Simulation summary

## gaseous ZrCp, name: (cyclopentadienyl)zirconium
CCSD(T)//ωB97X-D3(BJ) results
remark: not checked against measurements
anion vertical detachment energy: 0.87 eV

## Al(N(CH3)2) adsorbed on Mo(110)
optB88-vdW//rev-vdW-DF2 results
remark: the same calculation in rev-vdW-DF2 missed its lab check
formation energy w.r.t. Al(s) + CH4(g) + NH3(g) + H2(g): 0.01 eV

## freestanding (001)-oriented monoclinic ZrO2 (P21/c) thin film with a thickness of 12 cation layers, pristine surface
r2SCAN+rVV10 results
remark: not checked against measurements; the k-mesh can miss a band edge
χ (bulk CBM, two-surface average): 3.42 eV

## Si-terminated hexagonal MoSi2(10-11) with adsorbed CH3Cl
detailed balance with unit sticking on rev-vdW-DF2 results
remark: this method missed its lab check on binding energies
log10(k_des/s⁻¹) at 200 °C: 11.1
log10(k_des/s⁻¹) at 300 °C: 11.6
log10(k_des/s⁻¹) at 400 °C: 11.9

## methylated amorphous SiO2 with 2.8 × 10¹⁴ Si-CH3/cm² and 1.4 × 10¹⁴ OH/cm² (SiOCH model), reaction O-H* + RuCpEt(CO)2 → O-Ru(C5H5)(CO)2* + C2H6 (RuCpEt(CO)2 = dicarbonyl(cyclopentadienyl)(ethyl)ruthenium) at a full inhibitor layer of (dimethylamino)trimethylsilane (bound by SiMe3(NMe2) + H* → SiC3H9* + C2H7N; 0.7 per nm²), slab cell with a surface area of 1.45 nm²
rev-vdW-DF2//r2SCAN+rVV10 results
remark: not checked against measurements; a higher saddle may lie on the way; an unconfirmed saddle; one patch of a glass that a learned potential made; the slab may have a lower form
E_TS relative to the separated reactants: 2.19 eV
E_a from the adsorbed state: 2.75 eV
TS energy on the inhibited surface relative to that on the uninhibited surface, each at its best site: 1.34 eV

## the reaction Ru(dmbd)(CO)3(g) + 3 H2(g) → Ru(s) + 2 C2H4(g) + 3 CO(g) + 2 CH4(g), dmbd: 2,3-dimethylbutadiene
ωB97M(2) with measured sublimation enthalpies results
remark: the same calculation in ωB97M-V missed its lab check
298 K reaction enthalpy: 1.33 eV

## a-In–Ga–Zn–O with cation ratio In:Ga:Zn = 2:1:1, Zn atom (bonded to 5 O; 2.45 Å from the defect) at interstitial H (charge -1; as a hydroxyl; nearest metals Ga at 2.3 Å, Zn at 2.5 Å, In at 2.7 Å, In at 2.8 Å and Zn at 2.8 Å)
HSE06 on r2SCAN geometries results
remark: such values missed their lab check; a learned potential made the glass; it may ionize in a larger cell; metals trap two of the electrons, and in HSE06 such forms are almost never as stable as charge +1; includes a lasting rearrangement of the glass
C_Q(⁶⁷Zn): -10.9 MHz

## polar orthorhombic (Pca21) ZrO2 with Ge on 6.25% of the cation sites, with the dopants filling adjacent cation planes in turn, normal to the polar phase's b axis, stress-free, Zr30Ge2O64 cell, single domain, axis 1 the long one and 3 along the polarization as counted from fluorite
DFT-PBEsol results
remark: not checked against measurements
elastic modulus C44: 70 GPa
elastic modulus C55: 60 GPa
elastic modulus C66: 100 GPa

## reduced-density amorphous InGaZnO4 (ρ = 4.75 g cm⁻³), In atom (bonded to 5 O; 3.66 Å from the defect) at interstitial H (charge +1; as a hydroxyl; nearest metals Ga at 2.6 Å, In at 2.8 Å, Ga at 2.9 Å, Zn at 3.0 Å and Zn at 3.4 Å)
LAK on r2SCAN geometries results
remark: such values missed their lab check, which had only other elements; a learned potential made the glass
¹¹⁵In C_Q: 234 MHz

## amorphous ternary oxide containing indium and gallium in a mole ratio of 1 to 5, Ga atom (neighbours O at 1.83, 1.83, 1.88 and 1.98 Å; nearest metal Ga at 2.81 Å; 2.06 Å from the defect) at an O vacancy (charge +1; the missing O was bonded to 1 In and 2 Ga; nearest metals Ga at 2.1 Å, In at 2.1 Å, Ga at 2.6 Å, Ga at 2.9 Å and Ga at 3.4 Å)
DFT (r2SCAN) results
remark: a learned potential made the glass; it may ionize in a larger cell; this form is never the stable one in HSE06
s-orbital spin population in the atom's PAW sphere: 0.020 electrons
p-electron spin moment of the atom within its PAW sphere: 0.012 electrons
d component of the site-projected spin magnetisation (PAW sphere): 0.005 electrons

## wurtzite Al0.67Sc0.33N with Lu on 4.17% of the cation sites, stress-free, one quasi-random Al30Sc16Lu2N48 cell, lowest unconstrained path found for polarization reversal in 48 formula units
HSE06 on r2SCAN+rVV10 geometries results
theoretical E_g (at the transition state): 4.03 eV

## amorphous In-Ga-Zn oxide (In:Ga:Zn = 3:2:1), Zn atom (bonded to 5 O at 2.01 to 2.16 Å), defect-free, quenched sample 1
LAK on r2SCAN geometries results
remark: such values missed their lab check; a learned potential made the glass
C_Q(⁶⁷Zn): -12.4 MHz

## silicon (001) (clean, 2x1 reconstruction), band of the Si-H stretch of SiH bonded to three Si (one mode per cell) at the reacting site after the step SiH4(g) → SiH3* + H* (at the two atoms of one dimer (bare Si and bare Si)), A_cell = 2.4 nm²
r2SCAN+rVV10 results
remark: the product may have lower forms
band position (harmonic approximation): 2158 cm^-1
anharmonic wavenumber ν̃_anh (Morse approximation): 2078 cm^-1
ν̃_harm with H replaced by ²H: 1553 cm^-1

## ZnEt2 adsorbed on a free monolayer of h-BN, coverage 0.74 per nm², intact
rev-vdW-DF2//r2SCAN+rVV10 results
remark: not checked against measurements
adsorption energy, defined as E(adsorbate/surface) − E(surface) − E(free adsorbate): -0.44 eV

## gas-phase reaction InH2(hmds) → InH2 + hmds, hmds: bis(trimethylsilyl)amido
a collision-limit estimate on ωB97M-V//PBE0-D3(BJ) results
remark: not checked against measurements
log10 k_∞ (s⁻¹), upper bound, 200 °C: -18.9
log10 k_∞ (s⁻¹), upper bound, 300 °C: -12.2
log10 k_∞ (s⁻¹), upper bound, 400 °C: -7.6

## O-vacancy defect near the interface of an amorphous Al2O3 film on amorphous InGaZn4O7, 0.2 Å into the amorphous Al2O3 from interface 1, total charge +2, reaction: H in the O vacancy + H on a nearby anion → the vacancy + H2
HISS + transition-state theory with a kT/h prefactor results
remark: one path at one site in one model; not checked against measurements
lg(k_f/s⁻¹), ZPE-corrected, at 125 °C: -8.9
lg(k_f/s⁻¹), ZPE-corrected, at 400 °C: 0.3
log10(k_reverse [s⁻¹]) at 125 °C, incl. ZPE: 8.8
log10(k_reverse [s⁻¹]) at 400 °C, incl. ZPE: 10.7

## shorted ferroelectric capacitor with P4mm BaTiO3(001) meeting the terminal Ir plane of IrAl(001) at both interfaces, 16 cation planes thick, ending in TiO2 below and BaO above, CsCl-type IrAl strained to fit the film, abrupt single-domain model
LDA on r2SCAN+rVV10 geometries results
remark: not checked against measurements; the electrode is strained by up to 6.2%; a band edge may be pinned at the Fermi level; carriers spilled into the film in r2SCAN+rVV10, so barriers and fields reflect a pinned band edge, not the interface
ferroelectric modulation of the two-interface mean electron barrier (P↑ minus P↓): 0.56 eV

## the Al vacancy on Al/Lu-terminated C15 Al2Lu(110), ideal cut, lowest-energy termination
PBEsol + transition-state theory with r2SCAN vibrations results
remark: the same calculation in r2SCAN missed its lab check on pure metals' adatoms; its lowest form is Al vacancy plus Al on Lu's site plus Lu on Al's site; a lower path may exist; this ideal face wouldn't be stable in equilibrium
log10[D_d (cm²/s)] across [-110] at T = 300 °C: -20.0
base-10 logarithm of the surface mass-transport coefficient δD in cm³ s⁻¹ across [-110] at 100 °C, stoichiometric material: -47.9
base-10 logarithm of the surface mass-transport coefficient δD in cm³ s⁻¹ across [-110] at 300 °C, stoichiometric material: -33.8
base-10 logarithm of the surface mass-transport coefficient δD in cm³ s⁻¹ across [-110] at 400 °C, stoichiometric material: -30.0

## Si4O5N2/Si(001), Si dangling bond (backed by three Si, a model of the Pb1 centre) near the interface, distance from interface 2 into the Si: 1.1 Å
hybrid DFT (HSE06) results
remark: one site in one model; this method failed its lab check
ε_vert(+1→0) − E_V(Si): 0.47 eV
Franck-Condon relaxation energy in charge state 0 after the vertical transition from +1: 0.35 eV
ε_vert(0→+1) − E_V(Si): -0.23 eV
Franck-Condon relaxation energy in charge state +1 after the vertical transition from 0: 0.36 eV
ΔQ (+1/0): 2.8 amu^½ Å

## wurtzite ZnO, Cu-on-Zn substitution next to H at an interstitial site, charge 0, atom: O with 1 H at 0.99 Å and 3 Zn at 2.03 to 2.04 Å, 1.0 Å from the defect
PBEsol ΔSCF on r2SCAN geometries results
remark: such values missed their lab check
O 1s XPS chemical shift relative to the defect-free host: 1.46 eV

## am-Al2O3 with 7.2 F per nm² of surface, ligand transfer F* + SnCl4 → Cl* + SnFCl3, which hands Cl to a top Al atom (originally bonded to 2 O and 2 F), A = 1.11 nm² per surface cell
RPBE//r2SCAN+rVV10 results
remark: r2SCAN+rVV10 missed its lab check on barriers; a higher saddle may lie on the way; a lower path may exist; one patch of a glass that a learned potential made; the surface is metastable, as it has a lower form
intrinsic activation energy (relative to the adsorbed reactant): 0.25 eV
transition state energy with respect to the separated reactants: 0.97 eV
reverse activation barrier relative to the adsorbed products: 0.49 eV
max_(i<j) (E_j − E_i) along the reaction path, including desorption: 0.97 eV

## Mo(C6H6)2 on clean Cu(111), associative (non-dissociative) adsorption at 1.14 nm⁻²
rev-vdW-DF2 results
remark: the same calculation in r2SCAN+rVV10 missed its lab check
adsorption energy, defined as E(adsorbate/surface) − E(surface) − E(free adsorbate): -0.84 eV

## vapor-phase oxidative addition (OA) step Rh(CH2CHCH2)(CO) + NH3 → RhH(CH2CHCH2)(NH2)(CO)
transition-state theory with Eckart tunneling on r2SCAN-D4//ωB97X-D3(BJ) results
remark: the same calculation in ωB97M-V missed its lab check on rates; may be far slower at low pressure; the pair may be trapped as a complex
log10 k at 100 °C (high-pressure limit, k in cm³ molecule⁻¹ s⁻¹): -14.2
log10 k at 200 °C (high-pressure limit, k in cm³ molecule⁻¹ s⁻¹): -14.1
log10 k at 300 °C (high-pressure limit, k in cm³ molecule⁻¹ s⁻¹): -14.0
log10 k at 400 °C (high-pressure limit, k in cm³ molecule⁻¹ s⁻¹): -13.9

## amorphous Si3N4 with 4.3 NH2 and 4.3 NH per 100 Å² of surface, reaction N-H* + MoCl5 → N-MoCl4* + HCl at a full inhibitor layer of CF3COOH (bound by CF3COOH + NH2* → C2O2F3* + NH3; 3.4 per nm²), in-plane cell area 1.16 nm², pressure of the gas 10 Pa
transition-state theory on HSE06-D3(BJ)//r2SCAN+rVV10 results
remark: not checked against measurements; its edge-sharing tetrahedra may be unusually reactive; one patch of a glass that a learned potential made; the slab has a lower form; with estimated vibrations
k_B T² d ln k/dT for the reaction from the adsorbed state at 400 °C: 2.13 eV
log k (base 10, k in s⁻¹) for the surface reaction from the adsorbed state at 400 °C: -5.2
log10(k_−1/s⁻¹) for the reverse step at 400 °C: -2.4
log10 γ (γ = reaction probability per collision) at 400 °C: -18.1